| Crystal | Symmetry | Theory | min. optical phonon freq. at Γ (imag. as negative) [cm^-1] |
|---|---|---|---|
| Ca4Cd2As2BiSb | No. 8 | PET-OMAD-S+D3(BJ) (machine-learned potential) | 46.62 |